{"compound": "MoW2Al6", "space_group": "C222", "system": "at p = 6 GPa", "method": "DFT (r2SCAN)", "N(E) within ~0.2 eV of EF [states/eV per atom]": 0.640}